Simulation summary

CoTeI (No. 59) by r²SCAN+rVV10 → plasma frequency 0.91 eV, rms Fermi velocity 1.80 ×10⁵ m/s, resistivity times mean free path 120 ×10⁻¹⁶ Ω m², lowest plasma frequency 0.75 eV, highest plasma frequency 1.11 eV, resistivity times mean free path along best axis 84.7 ×10⁻¹⁶ Ω m²
CoPt₂Sn₄ (No. 166) by DFT (r2SCAN) → plasma frequency 3.82 eV, rms Fermi velocity 5.98 ×10⁵ m/s, resistivity times mean free path 21.8 ×10⁻¹⁶ Ω m², lowest plasma frequency 2.24 eV, highest plasma frequency 4.40 eV, resistivity times mean free path along best axis 16.8 ×10⁻¹⁶ Ω m²
Sr2Pt7ZnP3 (I-4m2) by DFT (r2SCAN) → plasma frequency 2.59 eV, rms Fermi velocity 3.13 ×10⁵ m/s, resistivity times mean free path 27.3 ×10⁻¹⁶ Ω m², lowest plasma frequency 1.25 eV, highest plasma frequency 3.04 eV, resistivity times mean free path along best axis 20.1 ×10⁻¹⁶ Ω m²
CaZnSi (No. 194) by DFT (r2SCAN) → plasma frequency 1.54 eV, rms Fermi velocity 3.61 ×10⁵ m/s, resistivity times mean free path 92.4 ×10⁻¹⁶ Ω m², lowest plasma frequency 1.22 eV, highest plasma frequency 1.67 eV, resistivity times mean free path along best axis 91.6 ×10⁻¹⁶ Ω m²